First-principles data

When CsBaClBr2 (P4/mmm) is calculated with DFT-PBEsol (remark: doubtful: it includes the strain energy of another functional's geometry), the ΔE$_{f}$ is -2.16 eV per atom. We ran PBE+D3(BJ) on trigonal S$_{2}$SeZn$_{3}$ (P3m1) (remark: doubtful: it includes the strain energy of another functional's geometry) and found that its ΔE$_{f}$ is -0.81 eV per atom.